DFT results

According to RPBE, CSi₃(11-20) surface (P3m1) (6.8 Å thin film) (remark: doubtful: it includes the strain energy of another functional's geometry) has a surface energy γ of 0.51 J/m2. According to GGA-PBEsol, ordered NbAs₀.₅P₀.₅(010) surface (Imm2) (3.4 Å thin film) has an IP of 4.92 eV.